According to SOGGA, a (1 1 0)-oriented Mn2WTa3 surface (P4/mmm, #123) (thickness t = 8.7 Å) has a density of states within about 0.2 eV of the Fermi energy of 0.927 states/eV per atom.
At the WC level, a (11-20)-oriented ZrHfO surface (P3m1, #156) (thickness t = 8.1 Å) shows a density of states within about 0.2 eV of the Fermi energy of 0.588 states/eV per atom.
According to vdW-DF-cx, a (1 0 0)-oriented PdLaGeN surface (P4/nmm, #129) (thickness t = 3.9 Å) (remark: doubtful) has a density of states within about 0.2 eV of the Fermi energy of 0.384 states/eV per atom.
According to HSE03+SOC, a thin (11-20)-oriented layer of NiCo2Si3 (roughly 8 Å in thickness, a {110} face of the cubic parent, outermost cobalt substituted with palladium) has a density of states within about 0.2 eV of the Fermi energy of 0.252 states/eV per atom.
At the PBEsol level, Sn2Sc6O (P-3m1, #164) shows a density of states within about 0.2 eV of the Fermi energy of 1.175 states/eV per atom, a Hill shear modulus of 53.28 GPa, a Young's modulus (Voigt–Reuss–Hill average) of 132.9 GPa, a stiffness matrix element C11 of 158.1 GPa, a stiffness matrix element C12 of 54.25 GPa and a stiffness matrix element C13 of 51.14 GPa.
At the r2SCAN+rVV10 level, a (10-11)-oriented Fe2BaH6 surface (P6/mmm, #191) (thickness t = 9.2 Å) shows a density of states within about 0.2 eV of the Fermi energy of 0.131 states/eV per atom, a spin polarization ratio near the Fermi energy of -1.72 % and a highest spin moment of any atom of 2.670 μB.
According to BEEF-vdW, a thin (10-11)-oriented layer of Mo3Ti4 (roughly 11 Å in thickness, a {433} face of the cubic parent, outermost titanium substituted with niobium) has a density of states within about 0.2 eV of the Fermi energy of 1.550 states/eV per atom.
According to r²SCAN, a (1 1 0)-oriented Au2CuTe4 surface (C2/m, #12) (thickness t = 7.9 Å) has a density of states within about 0.2 eV of the Fermi energy of 0.368 states/eV per atom.
According to WC, the (11-20) surface of SrCuGe (P-6m2) (12.5 Å film) (remark: doubtful) has a density of states within about 0.2 eV of the Fermi energy of 0.527 states/eV per atom.
According to SCAN+rVV10, a (1 0 0)-oriented AuWTa surface (P4/nmm, #129) (thickness t = 4.9 Å) has a density of states within about 0.2 eV of the Fermi energy of 0.576 states/eV per atom.
At the HSE06 level, a (1 0 0)-oriented Al4NiCoRu2 surface (I4/mmm, #139) (thickness t = 10.4 Å) shows a density of states within about 0.2 eV of the Fermi energy of 0.356 states/eV per atom.
According to PBEsol, Sn2Ir2Ba (Fddd, #70) has a density of states within about 0.2 eV of the Fermi energy of 0.645 states/eV per atom.